DFT results

Task: estimate the RPBE//rev-vdW-DF2 result for the reaction (CH3)2NNH2* → CH3N(CH2)NH2* + H* on Ru(0001) precovered with 5.9 Cl per nm² (1.02 nm² cell) (remark: any barrier to entering the layer is left out).
Answer: energy of the transition state relative to the gas-phase reactant 0.72 eV

Q: What does rev-vdW-DF2 give for the reaction MoCp(CO)2(NO)* → MoCp(CO)2* + NO* on Mo(321) precovered with 10.8 NH per nm² (supercell area of 1.67 nm²) (remark: this method missed its lab check on clean surfaces' barriers; the barrier may be far too high, as the path may not begin at the reactant's lowest pose; only an estimate, as no saddle converged)?
A: The energy of the transition state relative to the gas-phase reactant is -0.87 eV.